a-InGaZnO4 model prepared by cooling at 270 K/ps, Zn atom (bonded to 4 O at 1.92 to 2.03 Å), pristine structure from quench run 7 | r2SCAN with semicore states (remark: such values missed their lab check; a learned potential made the glass) | ⁶⁷Zn quadrupole coupling constant (C_Q): -23.6 MHz